Crystal	Case	Method	Remark	log₁₀[k(200 °C)/s⁻¹]	log₁₀[k(300 °C)/s⁻¹]	log₁₀[k(400 °C)/s⁻¹]
inward diffusion of O at the stepped Rh(211) surface	the most weakly bound atom of an adsorbed layer of 5.6 O atoms/nm² (4 per cell), with the others left on the surface, from its most stable site up to 2.15 Å deep to that 2.15 to 4.3 Å deep	BEEF-vdW + harmonic transition-state theory on rescaled rev-vdW-DF2 geometries and vibrations	not checked against measurements	-5.4	-2.1	0.1